single gas-phase pair of neutral Al and Kr atoms, lowest electronic state found, the interaction energy over the bare nuclei's repulsion; scalar-relativistic r2SCAN (remark: not checked against measurements); screening function of the repulsive pair potential at 0.5 Å: 0.0726; screening function of the repulsive pair potential at 0.6 Å: 0.0501; screening function of the repulsive pair potential at 0.7 Å: 0.0346; screening function of the repulsive pair potential at 0.8 Å: 0.0250; screening function of the repulsive pair potential at 0.9 Å: 0.0188; screening function of the repulsive pair potential at 1 Å: 0.0145
single gas-phase pair of neutral Zn and Sb atoms, lowest electronic state found, the interaction energy over the bare nuclei's repulsion; scalar-relativistic r2SCAN (remark: not checked against measurements); screening function of the repulsive pair potential at 0.3 Å: 0.128; screening function of the repulsive pair potential at 0.35 Å: 0.0999; screening function of the repulsive pair potential at 0.4 Å: 0.0803; screening function of the repulsive pair potential at 0.45 Å: 0.0644; screening function of the repulsive pair potential at 0.5 Å: 0.0509; screening function of the repulsive pair potential at 0.6 Å: 0.0331